Computed values

Compound  Symmetry  Functional  Enthalpy of formation [eV per atom]  experiment
ScCoNiSi2  P4/nmm, no. 129  r2SCAN  -0.76  -
Ni21Sn2B6  Fm-3m, no. 225  r2SCAN  -0.26  -
La3SbSe3  Cc, no. 9  r²SCAN+rVV10  -2.11  -
ScOs3B4  Cmcm  r2SCAN  -0.50  -
AlAsO4  R32  r2SCAN  -2.07  AlAsO4 (P3121): formation enthalpy = -1431.1 kJ/mol (298.15 K)
LaRhPb  P-62m, no. 189  PBE  -0.66  -
Nd4HfTi3O14  R-3m, no. 166  r2SCAN  -3.61  -
BaCdZnO3  Pmmn, no. 59  r2SCAN  -1.89  -
Ba4Ca2Al9  R-3m  r2SCAN  -0.28  -
scandium orthoaluminate  R3m, no. 160  r2SCAN  -3.54  -
Ruddlesden–Popper Cs3Cd2Cl7  -  HSE06+D3  -1.86  -
Zr2PdH2  I4/mmm, no. 139  PBE  -0.56  -
PdPt3Ga2Al2  P2_1, no. 4  r2SCAN  -0.89  -
NiBe4Al  P6_3mc, no. 186  r2SCAN  -0.28  -
RbCu4S4  P-3m1, no. 164  PBE  -0.37  -
Pd9B  R-3  r2SCAN  -0.13  -
ThAu2  P6/mmm, no. 191  r²SCAN+rVV10  -0.76  -
LaRu4B4  P4_2/n, no. 86  PBE  -0.47  -
barium monouranate  P2_1/c, no. 14  r²SCAN+rVV10  -3.42  BaUO4 (Pbcm): formation enthalpy = -1993.8 kJ/mol (298.15 K, solution calorimetry)
Mg3HfB4  P-6m2  r2SCAN  -0.43  -
sodium orthotantalate  P2/c, no. 13  r2SCAN  -2.54  -
CrMoO6  Imm2, no. 44  r²SCAN+U  -1.64  -
ScMoRu2  Fm-3m, no. 225  r²SCAN+rVV10  -0.24  -
strontium chromate(VI)  P2_1/m, no. 11  r²SCAN+rVV10  -2.54  SrCrO4 (monoclinic, P21/c): formation enthalpy = -1435 kJ/mol, or -2.479 eV/atom
Nd2Ru2SnC  Immm, no. 71  r2SCAN  -0.45  -
Zr3Cu4Ge4  Immm  r2SCAN  -0.53  -
CsAs4O6F  C2/m, no. 12  HSE06+D3  -1.47  -
cubic perovskite strontium chromite  -  r²SCAN+U  -2.62  -
TiGeSi  Fdd2, no. 43  r2SCAN  -0.43  -
BaScPd2  P4/nmm  r2SCAN  -0.60  -
Ni2ZrSn  Fm-3m  r2SCAN  -0.49  -
IrCu4Zn  P-6, no. 174  r2SCAN  -0.02  -